Calculated properties

rhodium copper silicide (Rh2CuSi) (Fm-3m) by PBEsol -> density of states within about 0.2 eV of the Fermi level 0.378 states/eV per atom, mean Fermi velocity 5.298 10⁵ m/s